DFT results

At the DFT (LDA) level, tetragonal Co1 Fe2 Ni1 [P4/mmm, no. 123] shows a density of states within about 0.2 eV of the Fermi energy of 1.235 states/eV per atom, a degree of spin polarisation around E$_F$ of -69.41 % and a largest local spin magnetic moment μ$_{spin}$ of 2.511 μB.
At the DFT (LDA) level, monoclinic Al4 Co2 Ti1 [Cm, no. 8] (-2.25% strain along [001], no Poisson relaxation) shows a density of states within about 0.2 eV of the Fermi energy of 0.608 states/eV per atom, a strain energy per atom of 5.123 meV per atom and a uniaxial normal stress (compression negative) of -5.999 GPa.